Q: What does ωB97M-V/SMD//B3LYP-D4 with no outer waters and a literature proton hydration energy give for the solution-phase equilibrium [Mn(NH₃)₃(H₂O)₃]²⁺ ⇌ [Mn(NH₃)₃(OH)(H₂O)]⁺ + H⁺ + H₂O (solvent: water) (remark: this method missed its lab check; the method's mean absolute error on like measurements is 4.1 log units)?
A: The pKa (25 °C) is 10.3 and the standard Gibbs free energy of reaction at 25 °C is 58.7 kJ/mol.

Q: What does PBE0-D3(BJ)//ωB97X-D3(BJ) give for the gas-phase dissociative ionization e⁻ + GaEtCl2 → GaEtCl + Cl⁺ + 2 e⁻ (remark: not checked against measurements)?
A: The thermochemical onset at 0 K is 17.27 eV.

Q: What does PBEsol on rescaled r2SCAN geometries give for Cl trapped at a vacancy of Al in Ni3Al (Pm-3m) (remark: not checked against measurements; run without spin, though r2SCAN would give the crystal moments; the small cell strains the interstitial, raising its energy)?
A: The log10 of the vacancy concentration per host atom required to trap 50% of the Cl at 100 °C is -51.8, the log10 of the vacancy concentration per host atom required to trap 50% of the Cl at 400 °C is -29.3 and the log10 of the vacancy concentration per host atom required to trap 50% of the Cl at 800 °C is -18.9.

Task: estimate the HSE06 + Boltzmann transport with a constant mean free path result for SnCuLi₂ (#216) (r2SCAN structure) (remark: the same calculation in r2SCAN missed its lab check).
Answer: ordinary low-field Hall coefficient R_H at 295 K (negative for electrons) 2.16 ×10⁻¹⁰ m³/C

Task: estimate the RPBE//r2SCAN+rVV10 result for the etch reaction MgO(s) + 2 HCl(g) + NH3(g) → MgCl2(NH3)(g) + H2O(g) of MgO (bulk) (Fm-3m) (remark: only r2SCAN+rVV10 has a lab check's verdict).
Answer: energy change of the overall reaction per etched atom -0.46 eV

Q: What does scalar-relativistic PBE0 give for a free pair of neutral silicon and hafnium atoms (lowest electronic state found, relative to the separate atoms) (remark: not checked against measurements; lacks spin-orbit coupling, which matters here)?
A: The interaction energy at a separation of 1.5 Å is 12.10 eV, the interaction energy at a separation of 1.6 Å is 7.120 eV, the interaction energy at a separation of 1.8 Å is 1.164 eV, the interaction energy at a separation of 2 Å is -1.626 eV and the interaction energy at a separation of 2.2 Å is -2.610 eV.

Task: estimate the LAK on r2SCAN geometries result for an O atom (bonded to 3 In and 1 Ga; 3.98 Å from the defect) at an O vacancy (charge +2; the missing O was bonded to 2 In and 2 Zn; nearest metals In at 2.2 Å, In at 2.4 Å, Zn at 2.7 Å, Zn at 2.9 Å and Zn at 3.1 Å) in amorphous InGaZnO₄ quenched at 270 K/ps (remark: such values missed their lab check; a learned potential made the glass).
Answer: C_Q (e²qQ/h) of ¹⁷O 2.39 MHz

Task: estimate the scalar-relativistic r2SCAN result for a free pair of neutral iron and molybdenum atoms (lowest electronic state found, spin-unrestricted).
Answer: net unpaired electron count at an internuclear distance of 1.6 Å 2

Q: What does DD-PBE0 give for self-trapped holes (a peroxide at charge +2) in amorphous Ga-Zn oxide (Ga:Zn = 2:1) (on atoms within a few Å of an O site at the top of the valence band, originally bonded to Ga at 1.85 Å, Zn at 1.91 Å, Zn at 1.94 Å) (remark: a learned potential made the glass; not checked against measurements, and a related check on crystals missed; a single hole may be bound too weakly; one site in one model)?
A: The effective electron correlation energy (U) is -1.05 eV.

Task: estimate the RPBE result for a hydrogen interstitial defect in AlMo₃ (#223) (remark: not checked against measurements).
Answer: formation energy relative to the most stable H site in the extreme Mo-rich limit, where a native defect has zero formation energy 0.00 eV, formation energy relative to the most stable H site in the extreme Al-rich limit, where a native defect has zero formation energy 0.00 eV and relative formation energy of H (most stable site = 0) at chemical potentials midway between the two limits 0.00 eV

Q: What does ωB97M-V//r2SCAN+rVV10 give for the reaction O-H* + Hf(NMe2)4 → O-Hf(NMe2)3* + HNMe2 (Hf(NMe2)4 = tetrakis(dimethylamido)hafnium) at a full inhibitor layer of (dimethylamino)trimethylsilane (bound by SiMe3(NMe2) + H* → SiC3H9* + C2H7N; 2.5 per nm²), less one molecule per cell, on non-crystalline HfO₂ with 6.7 surface OH groups per square nanometer (1.19 nm² cell) (remark: not checked against measurements; one patch of a glass that a learned potential made)?
A: The reaction energy from the separated reactants to the adsorbed products is -1.91 eV and the overall reaction energy, separated reactants to separated products is -1.66 eV.

Q: What does HSE06 give for Mg3Cd (P63/mmc) (r2SCAN structure)?
A: The specific Sharvin conductance, (0001) plane is 0.476 ×10¹⁵ S/m², the specific Sharvin conductance, (101̄0) plane is 0.512 ×10¹⁵ S/m², the specific Sharvin conductance, (112̄0) plane is 0.527 ×10¹⁵ S/m² and the specific Sharvin conductance, (101̄1) plane is 0.522 ×10¹⁵ S/m².

Q: What does rev-vdW-DF2 give for the band of the symmetric C-H stretch of CH3 bonded to O (one mode per cell) at the reacting site after the step O-H* + Hf(MeCp)2Me(OMe) → O-Hf(MeCp)2(OMe)* + CH4 on hydroxylated α-Al2O3(0001), with 15.3 bridging OH per nm² (1.4 nm² cell) (remark: the product may have lower forms)?
A: The mean length of the bonds involved in the stretch is 1.111 Å.

Q: What does ωB97M-V//ωB97X-D3(BJ) give for the gas-phase dissociative ionization e⁻ + SiMeBr → SiMe⁺ + Br + 2 e⁻ (remark: not checked against measurements)?
A: The thermochemical onset at 0 K is 10.65 eV.

Q: What does HSE06 on r2SCAN geometries give for Ge substituting for As at an intrinsic stacking fault (ISF) on (111) in AlAs (#216) (charge -1) (remark: not checked against measurements)?
A: The dopant segregation energy at the site closest to the fault plane, taken from the side of the polar fault with the lower dopant energy, negative values meaning segregation is favored is 0.018 eV and the minimum segregation energy over sites near the planar fault, for the side of the polar fault on which the defect has the lower energy, negative if bound to the fault is -0.004 eV.

Q: What does HSE06 on r2SCAN geometries give for an O atom (bonded to 3 In and 1 Zn; 2.79 Å from the defect) at an O vacancy (charge +2; the missing O was bonded to 3 In and 1 Zn; nearest metals Zn at 2.5 Å, In at 2.6 Å, In at 2.7 Å, In at 2.7 Å and In at 3.0 Å) in amorphous In-Zn oxide (In:Zn = 5:1) (remark: such values missed their lab check; a learned potential made the glass; the sign means little, as η is near 1)?
A: The C_Q (e²qQ/h) of ¹⁷O is -1.22 MHz.